compound, symmetry, case, theory, remark, result
Sn₆V₆Y, #191, -, PBEsol, -, average DOS within approximately ±0.4 eV of the Fermi level 0.635 states/eV per atom
HfZr3Al2C2, P3m1, "N substituting for C (next to 6 Zr), 1 in 8", BEEF-vdW, -, average DOS within approximately ±0.4 eV of the Fermi level 0.359 states/eV per atom
Al₆Ni₅Pt, #65, "neutral vacancy on the Ni sublattice (V_Ni) (site 3 of 3), periodic cell with 36 atoms", r2SCAN, -, average DOS within approximately ±0.4 eV of the Fermi level 0.401 states/eV per atom
WNb₂TaS₈, #44, "neutral vacancy on the S sublattice (V_S) (site 3 of 4), periodic cell with 24 atoms", LDA, -, average DOS within approximately ±0.4 eV of the Fermi level 0.432 states/eV per atom
PdTa₂S₆, #12, "Ru-for-Ta substitution (Ru_Ta), 1 out of 6", r²SCAN+D3(BJ)+SOC, -, average DOS within approximately ±0.4 eV of the Fermi level 0.173 states/eV per atom
Cu₃Ni₂Co₂, #166, "Pt-for-Ni substitution (Pt_Ni), Pt doping level: 12.5%", PBEsol, -, average DOS within approximately ±0.4 eV of the Fermi level 0.915 states/eV per atom; spin polarisation near the Fermi level -56.33 %; net spin magnetization integrated over the cell 17.38 μ_B; maximum site-projected spin moment 1.714 μ_B
Al₃CuNb₂, #194, "Pd-for-Cu substitution (Pd_Cu), Pd doping level: 8.33%", r2SCAN, -, average DOS within approximately ±0.4 eV of the Fermi level 0.322 states/eV per atom
ordered BaMg₁.₅Zn₀.₅, #166, "neutral vacancy on the Ba sublattice (V_Ba), periodic cell with 24 atoms", r2SCAN, -, average DOS within approximately ±0.4 eV of the Fermi level 0.797 states/eV per atom
Nb2W5Mo5, C2/m, "Re substituting for W (next to 3 Mo, 2 Nb and 3 W), 20% Re", r2SCAN, -, average DOS within approximately ±0.4 eV of the Fermi level 0.469 states/eV per atom
La3PdCu3, Imm2, "neutral Cu-on-La antisite (12-fold site), 35-atom cell", AM05, -, average DOS within approximately ±0.4 eV of the Fermi level 0.809 states/eV per atom
Fe₂Ge, #189, -, r2SCAN, doubtful: the cell's symmetry or starting geometry may have kept it from a lower structure, average DOS within approximately ±0.4 eV of the Fermi level 0.534 states/eV per atom; spin polarisation near the Fermi level -53.83 %; maximum site-projected spin moment 2.666 μ_B
ordered Zr₃In₀.₅Al₀.₅, #200, "vanadium-for-Zr substitution, 1 out of 24", PBEsol, -, average DOS within approximately ±0.4 eV of the Fermi level 1.124 states/eV per atom; spin polarisation near the Fermi level 1.55 %; net spin magnetization integrated over the cell 1.428 μ_B; maximum site-projected spin moment 0.861 μ_B